Calculated properties

When an In atom (bonded to 6 O; to 5 O without the defect; 2.75 Å from the defect) at interstitial H (charge -1; as a hydroxyl; nearest metals Zn at 2.5 Å, Zn at 2.6 Å, In at 2.7 Å, In at 2.8 Å and In at 3.1 Å) in amorphous multicomponent oxide with In, Ga and Zn cations in a mole ratio of 1:3:6 is calculated with HSE06 on r²SCAN geometries (remark: such values missed their lab check, which had only other elements; a learned potential made the glass; metals trap two of the electrons, and in HSE06 such forms are almost never as stable as charge +1), the ¹¹⁵In quadrupole coupling C_Q (eQV_zz/h) is 288 MHz. When a Zn atom (neighbours O at 1.95, 1.95, 1.97 and 2.09 Å; nearest metal In at 2.85 Å; 2.23 Å from the defect) at an O vacancy (charge +2; the missing O was bonded to 2 In and 2 Zn; nearest metals In at 2.1 Å, Zn at 2.2 Å, In at 2.6 Å, Zn at 2.8 Å and In at 3.4 Å) in amorphous In-Ga-Zn oxide (In:Ga:Zn = 5:1:3) is calculated with LAK on r²SCAN geometries (remark: such values missed their lab check; a learned potential made the glass), the zinc-67 quadrupolar coupling C_Q is 21.9 MHz and the electric field gradient asymmetry parameter is 0.70. When the reaction SiH2I2* → SiHI2* + H* on Si-terminated MnP-type RhSi(011) (axes b < a < c) precovered with 4.4 CH2CHCH2 per nm² (1.58 nm² of surface per periodic cell) is calculated with rev-vdW-DF2 (remark: this method missed its lab check on clean surfaces' barriers; the layer rearranges into a higher form than its reference, and a lower one may exist; the barrier may be too low, as DFT didn't follow the whole path), the E_TS − E(separately adsorbed products) is 1.89 eV. When gaseous VCl3(SMe) (name: trichloro(methanethiolato)vanadium) is calculated with G0W0@ωB97X-D3(BJ)//ωB97X-D3(BJ) (remark: not checked against measurements), the ionization energy of occupied level 7, counted from the highest, degenerate levels grouped is 12.3 eV, the ionization energy of occupied level 8, counted from the highest, degenerate levels grouped is 12.6 eV, the ionization energy of occupied level 9, counted from the highest, degenerate levels grouped is 12.7 eV, the ionization energy of occupied level 10, counted from the highest, degenerate levels grouped is 13.0 eV, the ionization energy of occupied level 11, counted from the highest, degenerate levels grouped is 13.2 eV and the ionization energy of occupied level 12, counted from the highest, degenerate levels grouped is 13.6 eV.